Calculated properties

## Nb2Ru3Pd3 (space group Pmmm)
DFT (r2SCAN) results
K_0: 253 GPa

## Sc4Sb2O (space group I4/mmm)
DFT (r2SCAN) results
K_0: 90 GPa

## Sc2Mn2Si2C (space group C2/m)
DFT (r2SCAN) results
K_0: 137 GPa

## Mg2Cu6Ga5 intermetallic (space group Pm-3)
DFT (r2SCAN) results
K_0: 108 GPa

## Ca2Sc3Bi4 intermetallic (space group P21/c)
r²SCAN+rVV10 results
K_0: 55 GPa

## NiNTe (space group P21/c)
r²SCAN+rVV10 results
K_0: 16 GPa

## Nd3GaO6 (space group Cmc21)
DFT (r2SCAN) results
K_0: 137 GPa

## Na5CuO2S (space group P4/mmm)
DFT (r2SCAN) results
K_0: 42 GPa